Formula; Case; Theory; Remark; ΔE_TS (vs. separated reactants) [eV]; Energy barrier with respect to the adsorbed state [eV]; Energy of the adsorbed products relative to the separated reactants [eV]; Reaction energy including product desorption, relative to the separated reactants [eV]
a-SiO₂ with a surface OH coverage of 4.1 per nm²; "reaction [C2H5O]* + MoO2Cl2 → Cl* + [C2H5O]MoO2Cl at a full inhibitor layer of ethanol (bound by EtOH + OH* → C2H5O* + H2O; 3.4 per nm²), less one molecule per cell,, 1.45 nm² cell"; rev-vdW-DF2//r2SCAN+rVV10; "not checked against measurements; one patch of a glass that a learned potential made; the slab has a lower form"; 0.66; 1.21; 0.09; 0.41